r²SCANh predicts that CdCu₂SiSe₄ [I4̄2m] has a magnetic moment of 0.00 μB per atom.

r2SCAN predicts that BeGeN₂(100) [Pna2₁] has a surface energy of 2.19 J/m².

HSE06 predicts that PdK₂Te₂ [Immm] has a lattice thermal conductivity in its best direction at 300 K by the Boltzmann equation in HSE06 of 2.80 W/(m K).

HSE06 predicts that AgBa₆O₂ [C2/c] has a magnetic moment of 0.00 μB per atom.

r2SCAN gives C15 Laves phase Pt₂Ba a spin polarisation of the current, negative for the minority spin of 0.00 %, a lowest plasma frequency of any direction of 3.40 eV, a highest plasma frequency of any direction of 3.40 eV, a resistivity times mean free path of 20.5 10⁻¹⁶ Ω m², a resistivity times mean free path, along the best axis of 20.5 10⁻¹⁶ Ω m² and a resistivity times mean free path, along the worst axis of 20.5 10⁻¹⁶ Ω m².

r2SCAN gives PtLi [P6̄m2] a density of 12.26 g/cm³, an energy above competing phases of -73 meV/atom and a states at Fermi level of 0.286 per eV per atom.

r²SCAN+U gives MnNaK₂O₄ [P2₁/m] a formation energy of -1.82 eV per atom.

Boltzmann equation in r²SCAN, with Mg's mass set to 65.4 gives zinc-blende MgSe (temperature: 300, mass of: Mg, mass: 65.4) a mean lattice thermal conductivity at 300 K by the Boltzmann equation in r2SCAN, with one element's mass changed of 17.91 W/(m K), a lattice thermal conductivity in its best direction at 300 K by the Boltzmann equation in r2SCAN, with one element's mass changed of 17.91 W/(m K), a lattice thermal conductivity in its worst direction at 300 K by the Boltzmann equation in r2SCAN, with one element's mass changed of 17.91 W/(m K), a ratio of the best direction's lattice thermal conductivity to the worst's at 300 K by the Boltzmann equation in r2SCAN, with one element's mass changed of 1.00, a mean lattice thermal conductivity with one isotope of each element at 300 K by the Boltzmann equation in r2SCAN, with one element's mass changed of 19.10 W/(m K) and a mean width of the phonons, as a share of their frequency, at 300 K by the Boltzmann equation in r2SCAN, with one element's mass changed of 0.80 %.

Boltzmann equation in the hybrid HSE06 gives AlZnON [Pca2₁] (temperature: 300) a mean lattice thermal conductivity in HSE06 at 300 K of 28.67 W/(m K), a lattice thermal conductivity in its worst direction at 300 K by the Boltzmann equation in HSE06 of 24.72 W/(m K), a ratio of the best direction's lattice thermal conductivity to the worst's at 300 K by the Boltzmann equation in HSE06 of 1.31, a mean width of the phonons, as a share of their frequency, at 300 K by the Boltzmann equation in HSE06 of 0.82 % and a share of the lattice thermal conductivity that is tunnelling between modes at 300 K by the Boltzmann equation in HSE06 of 0.78 %.

the Boltzmann equation for a metal (on r²SCAN's electron-phonon coupling, with PBEsol's spin-orbit correction) predicts that CoW₂B₂ [Immm] has a mean free path of electrons at 300 K in r2SCAN, with any correction for spin-orbit coupling of 5.8 nm, a phonon-limited resistivity at 300 K of 20.59 μΩ cm, a resistivity at 300 K of a square wire 8 nm wide in r2SCAN, with any correction for spin-orbit coupling of 24.9 μΩ cm, a Drude lifetime of the electrons at 300 K in r2SCAN, with any correction for spin-orbit coupling of 13.6 fs, a ratio of the highest to the lowest resistivity by direction in r2SCAN, with any correction for spin-orbit coupling of 1.76 and a phonon-limited resistivity at 300 K along the best direction in r2SCAN, with any correction for spin-orbit coupling of 16.05 μΩ cm.

Boltzmann equation in r²SCAN gives GaLaTeO₆ [P312] (temperature: 300) a mean lattice thermal conductivity in r2SCAN at 300 K of 7.56 W/(m K), a lattice thermal conductivity in its worst direction at 300 K by the Boltzmann equation in r2SCAN of 6.90 W/(m K), a ratio of the best direction's lattice thermal conductivity to the worst's at 300 K by the Boltzmann equation in r2SCAN of 1.14, a mean width of the phonons, as a share of their frequency, at 300 K by the Boltzmann equation in r2SCAN of 1.47 % and a share of the lattice thermal conductivity that is tunnelling between modes at 300 K by the Boltzmann equation in r2SCAN of 2.95 %.

r2SCAN gives MnMgTe₂ [R3̄m] a density of 5.40 g/cm³, an energy above competing phases of 92 meV/atom and a cohesive energy of 3.11 eV/atom.